DFT results

rock-salt ZrP by r²SCAN → density 5.48 g/cm³, E_hull (compound itself excluded from the hull) 44 meV atom⁻¹, atomisation energy per atom 6.05 eV atom⁻¹, DOS at the Fermi level 0.45 per eV per atom [expt.: density = 5.43 g/cm³ (α, X-ray)]
YZr₅N₆ (yttrium zirconium nitride) (C2/m) by anisotropic Eliashberg theory in r2SCAN → Tc (anisotropic Eliashberg, r2SCAN) 9.6 K
BePtO₃ (beryllium platinum oxide) (R3̄c), (112̄3) face by r²SCAN → specific surface energy 1.69 J/m2
BaBi₂O₄ (barium bismuth oxide) (C2/m), gap: own, wavelength: 193, period: 100, width: 30, height: 150 by r2SCAN+rVV10, with independent particles → thin-film refractive index (n) at λ = 193 nm 2.08, Im(ñ) of the film at 193 nm 1.20
Sc₃In₃Te₄I₄(112̄0) (R3m) by r2SCAN+rVV10 → VBM depth below vacuum 5.27 eV
Ca2(O2)F2 (C2/m) by r2SCAN+rVV10 → cell volume per atom 12.7 A^3/atom
NbCu intermetallic (P4/nmm) by a learned potential, on a structure that the potential relaxed and DFT didn't → mean atomic volume of the structure optimised with a machine-learned potential and not with DFT 15.13 A^3/atom, MLIP formation energy (MLIP-relaxed structure, no DFT relaxation) 0.170 eV atom⁻¹, ΔE_MLIP vs. competing phases (MLIP-relaxed, not DFT-relaxed) 170 meV atom⁻¹
Ba₃Pd₂Cu₂ intermetallic (R3̄m) by GGA-PBEsol → electrical resistivity at 300 K 23.5 uOhm cm
BaMg₂BiSb (barium magnesium bismuth antimonide) (P3m1), carriers: electrons by a model fitted to full electron-phonon transport (PBEsol, on bands fitted to HSE06's, with spin-orbit coupling) → maximum power factor S²σ with electrons as carriers 21 μW/(cm K²)
HfSi₂ (hafnium silicide) (Fddd), (100) face by r²SCAN → specific surface energy 1.71 J/m2
Gd₃GaO₆ (gadolinium gallium oxide) (Cmc2₁) by r²SCAN → bulk modulus K 145 GPa
ordered Cu₂Cd₀.₅Zn₀.₅O₄ (P2/c) by r²SCAN → magnetization M 0.00 μB per atom
Ta₂Os₄ZnSn intermetallic (P4/mmm), element: Sn by harmonic phonons in HSE06 (as a correction to r2SCAN's) → one-dimensional root-mean-square displacement of tin at 0 K (HSE06) 0.0291 Å, one-dimensional root-mean-square displacement of tin at 298 K (HSE06) 0.052 Å
ilmenite NiTiO₃, start: r²SCAN by DFT (r2SCAN) → energy gap Eg of the r²SCAN calculation used as input to G₀W₀ 2.41 eV
LiMoO₂ (lithium molybdenum oxide) (P1̄), temperature: 900, bands: hse06, carriers: holes, doping: 19 by strained cells' stresses (r2SCAN) → input longitudinal modulus for the AMSET calculation 304 GPa
ZrNb₂C₃ (zirconium niobium carbide) (P3̄m1) by phonons alone in r2SCAN, at 300 K → electron λ_mfp (300 K, r2SCAN) 4.0 nm